We ran HISS on a F atom occupying an O lattice site (next to 2 Ge) in melilite-type Ba2CuGe2O7 (1 of 28 replaced) and found that its total magnetization of the cell is 3 Bohr magnetons. When Cd substituting for Si (site 2 of 2) in 4H-SiC (P63mc) (1 in 16) is calculated with DFT (r2SCAN) (remark: doubtful: the moment doesn't fit the electron count, so bands are partly filled on this k-mesh), the total magnetization of the cell is 0.625 Bohr magnetons and the maximum site-projected spin moment is 0.089 Bohr magnetons. We ran PBEsol+D3(BJ) on a Pb atom occupying a Bi lattice site (site 2 of 3) in AgBi3Br2O4 (Amm2, orthorhombic) (1 of 9 replaced) and found that its total magnetization of the cell is 1 Bohr magnetons and its maximum site-projected spin moment is 0.378 Bohr magnetons. We ran DFT (LDA) on As substituting for Mo in α-MoO3 (Pnma) (25% As) and found that its total magnetization of the cell is 1 Bohr magnetons and its maximum site-projected spin moment is 0.487 Bohr magnetons. When Fe substituting for Mn in cubic perovskite TlMnCl3 (Pm-3m) (1 in 6) is calculated with DFT (r2SCAN), the total magnetization of the cell is 1 Bohr magnetons and the maximum site-projected spin moment is 4.482 Bohr magnetons. We ran v2-sregTM on a neutral missing Y atom in BiMg2O6Y (R3, rhombohedral) (cell size N_atoms = 40) and found that its total magnetization of the cell is 2.99 Bohr magnetons and its maximum site-projected spin moment is 0.585 Bohr magnetons. When Cl on a lattice site in C (Fd-3m, cubic) (1 of 54 replaced) is calculated with HSE03 (remark: doubtful), the total magnetization of the cell is 0.500 Bohr magnetons and the maximum site-projected spin moment is 0.060 Bohr magnetons. We ran DFT (PBEsol) on a Se atom occupying a Sb lattice site (site 2 of 2) in AsB6P3Sb2 (Cm, monoclinic) (1 of 12 replaced) (remark: doubtful) and found that its total magnetization of the cell is 0.105 Bohr magnetons and its maximum site-projected spin moment is 0.021 Bohr magnetons. When an In atom occupying a Ca lattice site in rutile-type CaCl2 (1 of 8 replaced) is calculated with rMS-RPBEl, the total magnetization of the cell is 1 Bohr magnetons and the maximum site-projected spin moment is 0.464 Bohr magnetons. When a neutral H interstitial in La6O12U (R-3, rhombohedral) (cell size N_atoms = 38) is calculated with DFT (r2SCAN), the total magnetization of the cell is 1 Bohr magnetons and the maximum site-projected spin moment is 0.886 Bohr magnetons. We ran DFT (r2SCAN) on a Fe atom occupying an Al lattice site in Al2AsIn2P3 (Cmm2, orthorhombic) (1 of 8 replaced) and found that its total magnetization of the cell is 5 Bohr magnetons and its maximum site-projected spin moment is 3.601 Bohr magnetons. We ran DFT (PBEsol) on a S atom occupying a Cl lattice site in Cl2F2PdRb2 (Cmmm, orthorhombic) (1 of 8 replaced) and found that its total magnetization of the cell is 1 Bohr magnetons and its maximum site-projected spin moment is 0.407 Bohr magnetons.